Crystal & Symmetry & Case & Theory & D(E) averaged from about 0.4 eV below to about 0.4 eV above E$_{F}$ [states/eV per atom] \\
\hline
Sc$_{6}$As$_{3}$PS$_{2}$ & C2/m, #12 & point defect S$_{As}^{0}$ (site 1 of 2), 36-atom cell & rev-vdW-DF2 & 0.341 \\